Compound & System & Functional & Remark & Reduction energy of the stoichiometric interface (relative to O2 at 0 K, uncorrected) [eV per O removed] \\
\hline
a shorted capacitor of polar (Pca21) ZrO2 (001) between Ti-ended TiN(111) electrodes & 8 cation planes thick, rock-salt TiN strained to fit the film, abrupt single-domain model, polarization counted from cubic fluorite, with 1 O removed for each outermost cation at its top interface, polarized away from the top interface & PBEsol with a finer k-mesh on r2SCAN+rVV10 geometries & not checked against measurements; includes any change in the interface's reconstruction & 5.32 \\
polar orthorhombic Hf0.5Zr0.5O2(111) thin film (space group Pca2_1) with iridium (111) top and bottom electrodes shorted together & 6 cation planes thick, ordered alloy, fcc Ir strained to fit the film, abrupt single-domain model, polarization counted from cubic fluorite, with 1/2 O removed for each outermost cation at its top interface, polarized away from the top interface & r2SCAN+rVV10 & not checked against measurements; includes any change in the interface's reconstruction & 3.16 \\